Calculations on bismuth tantalate in I41/amd with r2SCAN+rVV10 yield a shear modulus of 35 GPa and a Young's modulus of 97 GPa.
Calculations on Li2Mn3P9O28 in P-1 with r2SCAN+U yield a shear modulus of 45 GPa and a Young's modulus of 115 GPa.